Computed values

Q: What does r2SCAN give for the (-211) twin boundary in monoclinic ZrO2 (remark: not checked against measurements; a lower structure may exist)?
A: The GB energy is 1.352 J m⁻² and the BFV (boundary free volume per unit area) is 0.24 Å.

Q: What does HSE06 give for the Σ35 (513)[11-2] symmetric tilt grain boundary in rock-salt MgO (remark: not checked against measurements)?
A: The GB energy is 2.386 J m⁻².

Q: What does RPBE give for the Σ13 (320)[001] STGB in CsCl-type RhAl (remark: not checked against measurements)?
A: The GB energy is 1.422 J m⁻².

Q: What does RPBE give for the Σ25(534)[11-2] symmetric tilt GB in fcc Al (remark: the same calculation in r2SCAN missed its lab check)?
A: The GB energy is 0.463 J m⁻².

Q: What does r2SCAN give for the MoP (11-22) twin boundary (WC type) (remark: not checked against measurements)?
A: The GB energy is 1.117 J m⁻² and the area-normalized excess volume is 0.08 Å.

Q: What does r2SCAN give for the Σ49 (853)[-111] symmetric tilt grain boundary in fcc Cu (remark: this method missed its lab check)?
A: The GB energy is 0.967 J m⁻² and the area-normalized excess volume is 0.26 Å.

Q: What does r2SCAN give for the Σ41 (910)[001] symmetric tilt grain boundary in bcc Mo (remark: this method missed its lab check; may depend on the cell's size)?
A: The GB energy is 1.555 J m⁻² and the area-normalized excess volume is 0.13 Å.

Task: estimate the r2SCAN result for the Σ7 (111) twist grain boundary in fcc Au (remark: this method missed its lab check; sensitive to the k-points).
Answer: GB energy 0.157 J m⁻² and BFV (boundary free volume per unit area) 0.18 Å

Task: estimate the PBEsol result for the Σ19(116)[1-10] symmetric tilt GB in bcc W (remark: the same calculation in r2SCAN missed its lab check).
Answer: GB energy 2.633 J m⁻²

Q: What does RPBE give for the CsCl-type RuAl (-2 2 7)/(-5 5 3) asymmetric tilt GB (θ = 45.0° about [110]) (remark: not checked against measurements; a lower structure may exist)?
A: The GB energy is 1.61 J m⁻².

Task: estimate the PBEsol result for the Σ27 (115)[1-10] symmetric tilt grain boundary in fcc Ir (remark: the same calculation in r2SCAN missed its lab check).
Answer: GB energy 1.795 J m⁻²

Task: estimate the r2SCAN result for the (41-54) twin boundary in WC-type TaN (remark: not checked against measurements; a lower structure may exist).
Answer: GB energy 3.455 J m⁻² and area-normalized excess volume 0.70 Å

Task: estimate the r2SCAN result for the Σ99 (557)[1-10] symmetric tilt grain boundary in diamond-cubic Si (remark: not checked against measurements; a lower structure may exist; may depend on the cell's size).
Answer: GB energy 0.493 J m⁻² and BFV (boundary free volume per unit area) 0.24 Å

Q: What does r2SCAN give for the (32-54) twin boundary in hexagonal close-packed ruthenium (remark: this method missed its lab check)?
A: The GB energy is 2.175 J m⁻² and the area-normalized excess volume is 0.31 Å.

Task: estimate the RPBE result for the Σ51 (117)[1-10] symmetric tilt grain boundary in fluorite NiSi2 (remark: not checked against measurements; a lower structure may exist; may depend on the cell's size).
Answer: GB energy 0.792 J m⁻²

Task: estimate the PBEsol result for the Σ53 (6-41)[11-2] symmetric tilt grain boundary in fcc Rh (remark: the same calculation in r2SCAN missed its lab check).
Answer: GB energy 1.638 J m⁻²

Task: estimate the HSE06 result for the Σ3 (55-7)/(-1-13)[1-10] asymmetric tilt grain boundary in diamond-cubic Ge (remark: not checked against measurements; a lower structure may exist; may depend on the cell's size).
Answer: GB energy 0.492 J m⁻²

Task: estimate the PBEsol result for the Σ51 (772)[1-10] symmetric tilt grain boundary in bcc Nb (remark: the same calculation in r2SCAN missed its lab check; may depend on the cell's size).
Answer: GB energy 1.132 J m⁻²

Q: What does RPBE give for the (104)[010] symmetric tilt grain boundary in C11b WSi2 (remark: not checked against measurements)?
A: The GB energy is 1.649 J m⁻².

Task: estimate the PBEsol result for the (21-32) twin boundary in hcp Zr (remark: the same calculation in r2SCAN missed its lab check).
Answer: GB energy 0.614 J m⁻²

Task: estimate the r2SCAN result for the Σ51 (117)[1-10] symmetric tilt grain boundary in CsCl-type NiAl (remark: not checked against measurements).
Answer: GB energy 1.142 J m⁻² and area-normalized excess volume 0.28 Å

Q: What does RPBE give for the (213) twin boundary in β-Sn (remark: the same calculation in r2SCAN missed its lab check; a lower structure may exist; may depend on the cell's size; sensitive to the k-points)?
A: The GB energy is 0.168 J m⁻².

Task: estimate the RPBE result for the Σ27 (115)[1-10] symmetric tilt grain boundary in rock-salt TiN (remark: not checked against measurements).
Answer: GB energy 1.950 J m⁻²

Task: estimate the PBEsol result for the asymmetric (-1 0 -2)/(-3 0 -1) grain boundary of C54 TiSi2 with 38° misorientation (a shortest, c longest) (remark: not checked against measurements).
Answer: GB energy 1.36 J m⁻²

Q: What does r2SCAN give for the Σ29 (423)[11-2] symmetric tilt grain boundary in CsCl-type IrAl (remark: not checked against measurements)?
A: The GB energy is 1.569 J m⁻² and the area-normalized excess volume is 0.46 Å.

Q: What does PBEsol give for the asymmetric 46.8° grain boundary (1 -12 8)/(14 -3 2) (Σ19) in fluorite CoSi2 (remark: not checked against measurements; a lower structure may exist; may depend on the cell's size)?
A: The GB energy is 1.36 J m⁻².

Task: estimate the RPBE result for the asymmetric 43.2° grain boundary (5 -8 4)/(-10 -2 1) (Σ35) in L12 Ni3Si (remark: not checked against measurements; may depend on the cell's size).
Answer: GB energy 1.23 J m⁻²

Task: estimate the PBEsol result for the (111)[1-10] symmetric tilt grain boundary in θ-CuAl2 (remark: not checked against measurements; a lower structure may exist; sensitive to the k-points).
Answer: GB energy 0.479 J m⁻²

Task: estimate the PBEsol result for the Σ19 (532)[-111] symmetric tilt grain boundary in bcc Fe (remark: the same calculation in r2SCAN missed its lab check; may depend on the cell's size).
Answer: GB energy 1.557 J m⁻²

Q: What does RPBE give for the asymmetric 48° grain boundary (0 -1 0)/(3 -2 0) in δ-Ni2Si (remark: not checked against measurements; may depend on the cell's size)?
A: The GB energy is 0.81 J m⁻².

Task: estimate the r2SCAN result for the symmetric tilt grain boundary in hcp Re with tilt axis [1-210] and grain boundary plane (20-25) (remark: this method missed its lab check; a lower structure may exist).
Answer: GB energy 1.244 J m⁻² and area-normalized excess volume 0.13 Å

Q: What does RPBE give for the Σ49 (853)[-111] symmetric tilt grain boundary in bcc Ta (remark: the same calculation in r2SCAN missed its lab check)?
A: The GB energy is 1.036 J m⁻².